DFT results

Crystal; Symmetry; System; Functional; Remark; Result
NTa; Fm-3m; freestanding (110) thin film (t = 0.47 nm), 3 atomic layers, 300 K, current along [001]; PBEsol on rescaled r2SCAN geometries; "not checked against measurements; functionals differ widely on its moments"; "ballistic conductance per width 6.28 G₀/nm; ballistic conductance per cross-sectional area 1.05 ×10¹⁵ S/m²; ratio to the bulk's ballistic conductance per area 0.699; ratio to the bulk's conductivity (at the same constant relaxation time) 0.404"
Al2Pt; Fm-3m; freestanding (100) thin film (t = 0.49 nm), 3 atomic layers, both faces Al-terminated, 300 K, current along [011]; DFT (r2SCAN); not checked against measurements; "ballistic conductance per width (Fermi level shifted by -0.2 eV) 4.45 G₀/nm; ballistic conductance per width (Fermi level shifted by -0.1 eV) 4.45 G₀/nm; ballistic conductance per width (Fermi level shifted by +0.1 eV) 4.32 G₀/nm; ballistic conductance per width (Fermi level shifted by +0.2 eV) 4.18 G₀/nm"
Al2Au; Fm-3m; freestanding (110) thin film (t = 0.85 nm), 4 atomic layers, 300 K, current along [1-10]; PBEsol on rescaled r2SCAN geometries; not checked against measurements; "ballistic conductance per width 7.62 G₀/nm; ballistic conductance per cross-sectional area 0.695 ×10¹⁵ S/m²; ratio to the bulk's ballistic conductance per area 0.969; ratio to the bulk's conductivity (at the same constant relaxation time) 0.690"
HfN; Fm-3m; freestanding (111) thin film (t = 0.39 nm), 3 atomic layers, both faces Hf-terminated, 300 K, current along [10-1]; DFT (r2SCAN); "not checked against measurements; magnetic here, unlike the bulk, perhaps spuriously"; "ballistic conductance per width (Fermi level shifted by -0.2 eV) 4.88 G₀/nm; ballistic conductance per width (Fermi level shifted by -0.1 eV) 4.86 G₀/nm; ballistic conductance per width (Fermi level shifted by +0.1 eV) 5.21 G₀/nm; ballistic conductance per width (Fermi level shifted by +0.2 eV) 5.37 G₀/nm"